Simulation summary

With PBEsol on r2SCAN+rVV10 geometries, we obtain for a shorted capacitor of polar (Pca21) Hf0.5Zr0.5O2 (001) between RuAl(110) electrodes (8 cation planes thick, ordered alloy, CsCl-type RuAl strained to fit the film, abrupt single-domain model, polarization counted from cubic fluorite, with 1/2 O removed for each outermost cation at its top interface, polarized toward the top interface) (remark: not checked against measurements; includes any change in the interface's reconstruction) an energy change from the stoichiometric interface (relative to O2 at 0 K, uncorrected) of 3.80 eV per O removed.